Computed values

- (101) face of alpha-cristobalite SiO2 carrying 4.9 hydroxyls per square nanometre as single silanols, C atom (in C2H4O; bonded to H, O and C, and to O of the surface) of reacted MeCHO (turned into C2H5O2 (with OH from the slab, on Si)), surface coverage 0.61 nm⁻²: r²SCAN+rVV10 (remark: other products may be lower) bond length C-H 1.10 Å, bond length C-O 1.42 Å, bond length C-C 1.51 Å, bond length C-O (to the surface) 1.41 Å, height above the adsorbate-free surface's top heavy atom 0.9 Å